Computed values

Within TASK, Np₂Rh₂Sn (P4/mbm) (uniaxial ε_[001] = +3%, ε⊥ = 0) is found to have an average DOS within approximately ±0.2 eV of the Fermi level of 1.078 states/eV per atom, a spin polarisation of the electronic states near the Fermi level of 66.82 % and a largest atomic spin magnetic moment of 3.887 Bohr magnetons.

Within r²SCAN+D3(BJ), Hf₃VS₂Se₆ (P3m1) is found to have a density of 6.694 g/cm3, a mean nearest-neighbour (NN) spacing of 2.581 Å, a lattice parameter along the a axis of 3.653 Å, a unit-cell parameter c of 24.13 Å and an average V-site bond length (6 nearest neighbors) of 2.501 Å.